According to RPBE, diffusion of the pair of substitutional S and a vacancy on Si sites along the (011) twin boundary in MnP-type NiSi (remark: not checked against measurements) has a segregation energy from the same defect in bulk NiSi (negative if bound) of -0.24 eV.
At the HSE06 on r2SCAN geometries level, an In atom (bonded to 5 O; to 6 O without the defect; 1.81 Å from the defect) at an O vacancy (charge +2; the missing O was bonded to 4 In; nearest metals In at 1.8 Å, In at 2.4 Å, In at 2.9 Å, In at 3.0 Å and Zn at 3.2 Å) in amorphous In-Zn-O with In:Zn = 5:1 (remark: such values missed their lab check, which had only other elements; a learned potential made the glass) shows a quadrupole coupling C_Q of ¹¹⁵In of -209 MHz.